amorphous InGaZnO4, O atom (bonded to 2 Ga and 1 Zn; 3.49 Å from the defect) at an O vacancy (charge 0; the missing O was bonded to 1 In, 1 Ga and 2 Zn; nearest metals In at 1.7 Å, Ga at 1.7 Å, Zn at 2.4 Å, Zn at 2.8 Å and In at 3.6 Å) by HSE06 on r2SCAN geometries (remark: such values missed their lab check; a learned potential made the glass) → quadrupole coupling C_Q of ¹⁷O -5.19 MHz